Calculations on the band of the rock of CH3 bonded to Si (mixed with the antisymmetric Si-C stretch of CH3 bonded to Si; the 2nd highest in wavenumber of 3 such; 2 modes per cell) at the reacting site before the step O-SiMe3* + SiCl4 → O-SiCl3* + SiMe3Cl (earlier: SiMe3(NMe2) binds at O-H and loses NMe2 as HNMe2) on α-cristobalite SiO2(101) surface with 4.9 single silanol groups per nm² (cell area 1.6 nm²) with GGA-PBEsol (remark: not checked against measurements) yield an infrared intensity I⊥ (per cell, field perpendicular to the surface plane) of 0.2 km/mol.